{"formula": "W4Se5Te3", "sg": "P3m1", "case": "-0.5% uniaxial strain along [1-100]", "xc": "PBE+D3(BJ)", "remark": "doubtful", "mean electron effective mass [electron masses]": 0.45}
{"formula": "CdGe2I6", "sg": "#164", "case": "+1% biaxial strain in the (0001) plane", "xc": "GLLB-SC", "mean electron effective mass [electron masses]": 0.69}
{"formula": "Be2LaN2Cl", "sg": "P-6m2", "xc": "PBEsol", "mean electron effective mass [electron masses]": 0.68}
{"formula": "Ge2SSe", "sg": "#11", "case": "+1.5% uniaxial strain along [010]", "xc": "LDA", "mean electron effective mass [electron masses]": 0.18}